{"compound": "KHgBi", "space_group": "P6₃mc", "system": "no spin", "method": "DFT-HSE06", "enthalpy of formation [eV atom⁻¹]": -0.36}
{"compound": "YZn₉", "space_group": "P6/mmm", "system": "no spin", "method": "DFT-r2SCAN", "enthalpy of formation [eV atom⁻¹]": -0.13}
{"compound": "K₂EuSnI₆", "space_group": "C2", "method": "DFT-r2SCAN", "enthalpy of formation [eV atom⁻¹]": -1.39}
{"compound": "Ca₂AsI", "space_group": "R-3m", "method": "HSEsol", "enthalpy of formation [eV atom⁻¹]": -1.58}
{"compound": "silver chromate", "space_group": "Fddd", "method": "DFT-PBE", "enthalpy of formation [eV atom⁻¹]": -1.07, "experimental value": "Ag2CrO4 (Pnma): formation enthalpy -731.74 kJ/mol (298 K)"}
{"compound": "AlTiBO₅", "space_group": "P2₁", "method": "DFT-r2SCAN", "enthalpy of formation [eV atom⁻¹]": -3.02}
{"compound": "MoOsB", "space_group": "Pnma", "method": "DFT-PBE", "enthalpy of formation [eV atom⁻¹]": -0.09}
{"compound": "BaAu₂F₈", "space_group": "I422", "method": "DFT-r2SCAN", "enthalpy of formation [eV atom⁻¹]": -2.08}
{"compound": "CsLiCd₃S₄", "space_group": "R3m", "method": "DFT-HSE06", "enthalpy of formation [eV atom⁻¹]": -0.96}
{"compound": "KOsNBr4", "space_group": "P4/nmm", "method": "DFT-PBE", "enthalpy of formation [eV atom⁻¹]": -0.53}
{"compound": "ZnAl₇", "space_group": "Fm-3m", "method": "DFT-PBEsol", "enthalpy of formation [eV atom⁻¹]": 0.02}
{"compound": "W₃BC₄", "space_group": "R3m", "method": "DFT-PBE", "enthalpy of formation [eV atom⁻¹]": 0.18}
{"compound": "CuSiNS", "space_group": "Pca2₁", "method": "DFT-r2SCAN", "enthalpy of formation [eV atom⁻¹]": -0.74}
{"compound": "NiMnO3", "space_group": "P21/m", "method": "r2SCAN+rVV10", "enthalpy of formation [eV atom⁻¹]": -1.66}
{"compound": "CsAlSbCl7", "space_group": "P3m1", "method": "DFT-PBE", "enthalpy of formation [eV atom⁻¹]": -1.46}
{"compound": "NbMoSe2I2", "space_group": "Imm2", "method": "r2SCAN+rVV10", "enthalpy of formation [eV atom⁻¹]": -0.75}
{"compound": "LiVMoO₆", "space_group": "Ama2", "method": "DFT-PBE", "enthalpy of formation [eV atom⁻¹]": -2.17}
{"compound": "NaCuMnO₄", "space_group": "Pm", "method": "r2SCAN+U", "enthalpy of formation [eV atom⁻¹]": -1.51}
{"compound": "KAuTe", "space_group": "P6₃/mmc", "method": "HSE06+D3", "enthalpy of formation [eV atom⁻¹]": -0.71}
{"compound": "Fe₃CrO₆", "space_group": "R32", "method": "r2SCAN+U", "enthalpy of formation [eV atom⁻¹]": -1.85}
{"compound": "Rb₂NiVF₆", "space_group": "Fm-3m", "method": "r2SCAN+U", "enthalpy of formation [eV atom⁻¹]": -2.86}
{"compound": "MgPb₅", "space_group": "C2/m", "method": "DFT-r2SCAN", "enthalpy of formation [eV atom⁻¹]": 0.00}
{"compound": "Co₂WCl₇", "space_group": "P2/c", "method": "r2SCAN+U", "enthalpy of formation [eV atom⁻¹]": -1.05}
{"compound": "RbNaIrO4", "space_group": "P-1", "method": "DFT-r2SCAN", "enthalpy of formation [eV atom⁻¹]": -1.29}